Simulation summary

With DFT-r2SCAN, we obtain for the (112) face of GeS2 (I-42d) a surface energy σ of 0.45 J/m^2.
Calculations on the (101) face of Sr16ScRh7Ta8O48 (I4/m) with DFT-r2SCAN (remark: may be polar) yield a surface energy σ of 1.75 J/m^2.